When GeNbO in Cmcm is calculated with r²SCAN, the V/N is 14.2 Å³/atom.